orthorhombic Zn5S3SeTe (Imm2) by DFT-LDA => me* 0.13 m_e
orthorhombic Cs2Ag2Si3C (Pmm2) by r2SCAN+D3(BJ) => me* 0.42 m_e
cubic Ca2AlTaO6 (Fm-3m) by DFT (PBEsol) => me* 0.73 m_e
tetragonal Li2AlBS4 (I-4) by r2SCAN meta-GGA => me* 0.44 m_e
Li2ThPbSe4 (P2/m) by TASK => me* 1.17 m_e
monoclinic BaPbHf2O6 (Cm) by r2SCAN+rVV10 => me* 0.56 m_e
Ba2HFBr2 (P-4m2) by optB88-vdW => me* 0.59 m_e
CdZnHg2STe3 (Amm2) by r2SCAN meta-GGA (remark: doubtful: the gap is so narrow that the bands may be inverted) => me* 0.04 m_e
triclinic GaScAl3N5 (P1) by DFT (PBEsol) (remark: doubtful) => me* 0.71 m_e
monoclinic Cd3In2GaAs3S3 (Cm) by BEEF-vdW (remark: doubtful: the gap is so narrow that the bands may be inverted) => me* 0.03 m_e
In3PAsSb (C222) by HSE06 hybrid DFT => me* 0.03 m_e
monoclinic AgGaP2Se4S2 (C2) by optB88-vdW => me* 0.21 m_e